{"compound": "orthorhombic WRu6Al5 (001) surface", "space_group": "Cmmm, no. 65", "system": "outermost layer 3 Al, subsurface 3 Ru", "method": "r²SCAN", "E_vac − EF [eV]": 2.88}
{"compound": "tetragonal La2InGe2 (100) surface", "space_group": "P4/mbm, no. 127", "system": "outermost layer Ge, subsurface La", "method": "r²SCAN", "E_vac − EF [eV]": 3.15}
{"compound": "Mn3Co3Ga2", "space_group": "Pmmm", "system": "(100) surface, ending in Mn2Co2 over MnCoGa2", "method": "r²SCAN", "E_vac − EF [eV]": 4.29}
{"compound": "tetragonal MnPt8 (301) surface", "space_group": "I4/mmm, no. 139", "system": "outermost layer MnPt8, subsurface MnPt8", "method": "r²SCAN", "E_vac − EF [eV]": 5.48}
{"compound": "ε-FeSi", "space_group": "P213", "system": "(111) surface, ending in Si over 3 Fe", "method": "r²SCAN", "E_vac − EF [eV]": 4.85}
{"compound": "orthorhombic Y2Ni3Si5 (110) surface", "space_group": "Ibam, no. 72", "system": "outermost layer half a plane of Y, subsurface Si", "method": "r²SCAN", "E_vac − EF [eV]": 3.87}
{"compound": "cubic CaCr2Al20 (110) surface", "space_group": "Fd-3m, no. 227", "system": "outermost layer 3 Al (out of 5 Al), subsurface CrAl", "method": "r²SCAN", "E_vac − EF [eV]": 4.35}
{"compound": "tetragonal Ir5Sn7 (110) surface", "space_group": "I4mm, no. 107", "system": "outermost layer IrSn3, subsurface 2 Ir", "method": "r²SCAN", "E_vac − EF [eV]": 4.21}